Computed values

With non-spin-polarized r²SCAN+rVV10//rev-vdW-DF2 in VASP, we obtain for CH₂NH₂(a) → CH₂(a) + NH₂(a) on the platinum (111) surface (remark: the same calculation in rev-vdW-DF2 missed its lab check; these minima needn't be the lowest) a forward energy barrier measured from the nearest reactant-side minimum along the reaction path of 1.992 eV and a reverse activation barrier from the local minimum immediately after the transition state of 0.815 eV. With non-spin-polarized r²SCAN+rVV10//rev-vdW-DF2 in VASP, we obtain for the reaction Ni(cyclo[CCHCHCHCH])(CH2CHCH2)* → Ni(CH2CHCH2)* + cyclo[CCHCHCHCH]* on NiAl(100) (remark: the same calculation in rev-vdW-DF2 missed its lab check; these minima needn't be the lowest) a forward energy barrier measured from the nearest reactant-side minimum along the reaction path of 0.238 eV and a reverse activation barrier from the local minimum immediately after the transition state of 0.266 eV.